Calculated properties

Crystal & System & Method & Remark & Result \\
\hline
amorphous InGaZnO_x (In/Ga/Zn molar ratio 10/1/1) & In atom (bonded to 5 O; to 6 O without the defect; 3.40 Å from the defect) at interstitial H (charge -1; as a hydroxyl; nearest metals In at 2.6 Å, In at 2.6 Å, In at 2.6 Å, In at 2.7 Å and In at 3.4 Å) & LAK on r2SCAN geometries & such values missed their lab check, which had only other elements; a learned potential made the glass; it may ionize in a larger cell; metals trap two of the electrons, and in HSE06 such forms are almost never as stable as charge +1 & quadrupole coupling C_Q of ¹¹⁵In -140 MHz \\
an extra Co atom in amorphous Al2O3 & charge 0, mean over cells' lowest sites & r2SCAN & this method missed its lab check; a learned potential made the glass & distance from Co to its nearest atom 1.92 Å \\
the gas-phase dissociative electron attachment e⁻ + Rh(CO)(NO) → Rh(NO)⁻ + CO & - & B2GP-PLYP-D3(BJ)//ωB97X-D3(BJ) & not checked against measurements; spin-contaminated & thermochemical threshold energy at 0 K 1.42 eV \\
(10-10)-oriented β-phase Si$_3$N$_4$ with 3 Cl in place of each of 1.5 N atoms per nm² of its originally bare surface & reaction N(surface) + 3/2 Cl2(g) → 3 Cl(surface) + 1/2 N2(g), surface unit cell of 1.32 nm² & r2SCAN+rVV10 & not checked against measurements; a rebuilt layer, which a real surface needn't reach & mean reaction energy (from zero up to this coverage) -7.68 eV \\
clean Si(001)-2×1 & reaction SbH3(g) → SbH2* + H* (dissociative adsorption) at neighbouring atoms of two dimers in one row (bare Si and bare Si), 2.36 nm² cell & rev-vdW-DF2//r2SCAN+rVV10 & r2SCAN+rVV10 missed its lab check on barriers; a state with two lone dangling bonds may have a lower, spin-polarized form & activation barrier (from the adsorbed state) 0.09 eV; transition-state energy (relative to the separated reactants) -0.53 eV; reverse barrier 1.58 eV \\
HfO$_2$ in the tetragonal P42/nmc phase with 18.8% germanium substitution on the cation sublattice & cell and ions relaxed to zero stress, single Hf$_{26}$Ge$_6$O$_{64}$ SQS cell & r2SCAN+rVV10 & the tetragonal cell is distorted, and is tetragonal only on average & mean Bader charge of Ge 2.52 e; mean Bader charge of Hf 2.73 e; mean Bader charge of O -1.35 e \\
Au at the Σ9 (221)[1-10] symmetric tilt grain boundary in fcc Cu & most stable site, one solute atom per 0.77 nm² & r2SCAN & - & shortest Au-Cu distance from the solute 2.55 Å; Bader charge of the Au solute -0.56 e; Voronoi volume of the Au solute 13.2 Å³ \\
single Sb atom on freestanding pristine monolayer GaS & - & RPBE on r2SCAN+rVV10 geometries & not checked against measurements; assumes that the spin changes freely & barrier to pass through the sheet from where it lands 3.00 eV \\